When Hf substituting for Pt in CoPt3 [Pm-3m] (1 in 24) is calculated with r²SCAN+rVV10 (remark: doubtful), the total magnetization of the cell is 22.48 μB.